First-principles data

r²SCAN+U run on Mo3Fe2O12 (space group No. 167) finished: ΔHf = -1.9 eV/atom [measured: Mo3Fe2O12 (P21/c): formation enthalpy = -2937 kJ/mol]
HSE run on Ta4IrIn3Bi8O27S (space group No. 1) finished: ΔHf = -1.7 eV/atom
r²SCAN run on AlGaBeGeN4 (space group No. 7) finished: ΔHf = -0.9 eV/atom
r²SCAN run on VInO4 (space group No. 141) finished: ΔHf = -2.2 eV/atom
r²SCAN run on NbZrBa2O6 (space group No. 147) finished: ΔHf = -3.2 eV/atom
r²SCAN run on NpKO4 (space group No. 65) finished: ΔHf = -2.5 eV/atom
vdW-DF3-opt2 run on LuSbBr3 (space group No. 147) finished: ΔHf = -1.4 eV/atom
r²SCAN run on Zn7GeS16H16 (space group No. 5) finished: ΔHf = -0.4 eV/atom